{"compound": "Mg3RhIn", "space_group": "Cmcm", "method": "r2SCAN meta-GGA", "mean Bader charge on magnesium atoms [e]": 1.47, "mean Bader charge on rhodium atoms [e]": -3.32, "mean Bader charge on indium atoms [e]": -1.09}
{"compound": "SrNbF6", "space_group": "R-3m", "method": "r2SCAN meta-GGA", "mean Bader charge on strontium atoms [e]": 1.77, "mean Bader charge on niobium atoms [e]": 2.75, "mean Bader charge on fluorine atoms [e]": -0.75}
{"compound": "InIrO4", "space_group": "No. 13", "method": "r2SCAN meta-GGA", "mean Bader charge on indium atoms [e]": 2.02, "mean Bader charge on iridium atoms [e]": 2.07, "mean Bader charge on oxygen atoms [e]": -1.02}
{"compound": "V5Si4", "space_group": "No. 92", "method": "r2SCAN meta-GGA", "mean Bader charge on vanadium atoms [e]": 0.88, "mean Bader charge on silicon atoms [e]": -1.10}
{"compound": "Y5O4(TeO3)2Br3", "space_group": "No. 12", "method": "r2SCAN meta-GGA", "mean Bader charge on yttrium atoms [e]": 2.25, "mean Bader charge on tellurium atoms [e]": 2.34, "mean Bader charge on bromine atoms [e]": -0.73, "mean Bader charge on oxygen atoms [e]": -1.37}
{"compound": "Tb2Cr2C3", "space_group": "No. 12", "method": "r2SCAN meta-GGA", "mean Bader charge on terbium atoms [e]": 1.60, "mean Bader charge on chromium atoms [e]": 0.98, "mean Bader charge on carbon atoms [e]": -1.72}
{"compound": "RbLi2Ga2(BO3)3", "space_group": "P2/c", "method": "r2SCAN meta-GGA", "mean Bader charge on rubidium atoms [e]": 0.89, "mean Bader charge on lithium atoms [e]": 0.90, "mean Bader charge on gallium atoms [e]": 1.98, "mean Bader charge on boron atoms [e]": 2.42, "mean Bader charge on oxygen atoms [e]": -1.54}
{"compound": "Na2CeCuCl8", "space_group": "P-1", "method": "r2SCAN+U+rVV10", "mean Bader charge on sodium atoms [e]": 0.89, "mean Bader charge on cerium atoms [e]": 2.22, "mean Bader charge on copper atoms [e]": 1.04, "mean Bader charge on chlorine atoms [e]": -0.63}
{"compound": "LiPdCd", "space_group": "P3m1", "method": "r2SCAN meta-GGA", "mean Bader charge on lithium atoms [e]": 0.85, "mean Bader charge on palladium atoms [e]": -0.84, "mean Bader charge on cadmium atoms [e]": -0.01}
{"compound": "C12H18N2O2", "space_group": "C2/c", "method": "r2SCAN+rVV10", "mean Bader charge on carbon atoms [e]": 0.23, "mean Bader charge on hydrogen atoms [e]": 0.10, "mean Bader charge on oxygen atoms [e]": -1.23, "mean Bader charge on nitrogen atoms [e]": -1.06}
{"compound": "Ti3Co", "space_group": "No. 62", "method": "r2SCAN meta-GGA", "mean Bader charge on titanium atoms [e]": 0.69, "mean Bader charge on cobalt atoms [e]": -2.07}
{"compound": "SnTe2", "space_group": "I-42d", "method": "r2SCAN+rVV10", "mean Bader charge on tin atoms [e]": 0.77, "mean Bader charge on tellurium atoms [e]": -0.39}
{"compound": "AuGe", "space_group": "No. 70", "method": "r2SCAN meta-GGA", "mean Bader charge on gold atoms [e]": -0.51, "mean Bader charge on germanium atoms [e]": 0.51}
{"compound": "LiP7", "space_group": "I41/acd", "method": "r2SCAN meta-GGA", "mean Bader charge on lithium atoms [e]": 0.90, "mean Bader charge on phosphorus atoms [e]": -0.13}
{"compound": "La3InSe6", "space_group": "No. 36", "method": "r2SCAN+rVV10", "mean Bader charge on lanthanum atoms [e]": 1.87, "mean Bader charge on indium atoms [e]": 1.13, "mean Bader charge on selenium atoms [e]": -1.12}
{"compound": "W2RuB2", "space_group": "No. 58", "method": "r2SCAN meta-GGA", "mean Bader charge on tungsten atoms [e]": 0.91, "mean Bader charge on ruthenium atoms [e]": -0.39, "mean Bader charge on boron atoms [e]": -0.71}
{"compound": "Zr2RhCu", "space_group": "Amm2", "method": "r2SCAN meta-GGA", "mean Bader charge on zirconium atoms [e]": 1.52, "mean Bader charge on rhodium atoms [e]": -1.79, "mean Bader charge on copper atoms [e]": -1.25}
{"compound": "MgVIr2", "space_group": "P4/mmm", "method": "r2SCAN meta-GGA", "mean Bader charge on magnesium atoms [e]": 1.61, "mean Bader charge on vanadium atoms [e]": 1.34, "mean Bader charge on iridium atoms [e]": -1.47}
{"compound": "Sc2GaF9", "space_group": "No. 164", "method": "r2SCAN meta-GGA", "mean Bader charge on scandium atoms [e]": 2.29, "mean Bader charge on gallium atoms [e]": 2.25, "mean Bader charge on fluorine atoms [e]": -0.76}
{"compound": "Rb3Dy3NpS8", "space_group": "R-3m", "method": "r2SCAN+rVV10", "mean Bader charge on rubidium atoms [e]": 0.82, "mean Bader charge on dysprosium atoms [e]": 1.97, "mean Bader charge on neptunium atoms [e]": 2.04, "mean Bader charge on sulfur atoms [e]": -1.30}
{"compound": "Sr2Ir4GeAs3", "space_group": "No. 115", "method": "r2SCAN meta-GGA", "mean Bader charge on strontium atoms [e]": 1.39, "mean Bader charge on iridium atoms [e]": -0.75, "mean Bader charge on germanium atoms [e]": 0.40, "mean Bader charge on arsenic atoms [e]": -0.06}
{"compound": "CaY5N6", "space_group": "No. 12", "method": "r2SCAN meta-GGA", "mean Bader charge on calcium atoms [e]": 1.44, "mean Bader charge on yttrium atoms [e]": 1.97, "mean Bader charge on nitrogen atoms [e]": -1.88}
{"compound": "Na2CeYTe4", "space_group": "No. 10", "method": "r2SCAN+rVV10", "mean Bader charge on sodium atoms [e]": 0.86, "mean Bader charge on cerium atoms [e]": 1.70, "mean Bader charge on yttrium atoms [e]": 1.88, "mean Bader charge on tellurium atoms [e]": -1.32}
{"compound": "Ba8AgSn2", "space_group": "C2/m", "method": "r2SCAN meta-GGA", "mean Bader charge on barium atoms [e]": 0.81, "mean Bader charge on silver atoms [e]": -2.02, "mean Bader charge on tin atoms [e]": -2.24}